Simulation summary

amorphous InGaZnO4 of low density (5.24 g/cm³), Zn atom (bonded to 4 O at 1.92 to 2.03 Å), defect-free, quenched sample 3 / LAK on r²SCAN geometries (remark: such values missed their lab check; a learned potential made the glass; the sign means little, as η is near 1) / ⁶⁷Zn NMR quadrupolar coupling parameter C_Q 22.1 MHz